Calculated properties

formula  symmetry  system  functional  result
GdTi$_{x}$Ga$_{1-x}$O$_{3}$ (x = 0.75)  Pnma, No. 62  statistically disordered mixed crystal  r2SCAN+U  heat of mixing 3.4 meV per atom; ΔH$_{mix}$/[x(1 − x)] 0.090 eV per shared site; net magnetic spin moment μ$_{spin}$ 1.25 μB/atom; ρ 7.33 g/cm3; volume expansion relative to Vegard's rule 0.1 %
Ca(Lu$_{x}$Al$_{1-x}$)$_{2}$O$_{4}$ (x = 0.875)  Pnma, No. 62  statistically disordered mixed crystal  r2SCAN  heat of mixing 30.0 meV per atom; ΔH$_{mix}$/[x(1 − x)] 0.961 eV per shared site; ρ 7.77 g/cm3; volume expansion relative to Vegard's rule 0.9 %
Sc$_{x}$Ca$_{1-x}$Si (x = 0.5)  Cmcm, No. 63  statistically disordered mixed crystal  r2SCAN  heat of mixing 85.3 meV per atom; ΔH$_{mix}$/[x(1 − x)] 0.683 eV per shared site; ρ 2.84 g/cm3; volume expansion relative to Vegard's rule -0.8 %
CdSi(As$_{1-x}$P$_{x}$)$_{2}$ (x = 0.75)  I-42d, No. 122  statistically disordered mixed crystal  r2SCAN  heat of mixing 4.0 meV per atom; ΔH$_{mix}$/[x(1 − x)] 0.043 eV per shared site; ρ 4.26 g/cm3; volume expansion relative to Vegard's rule -0.1 %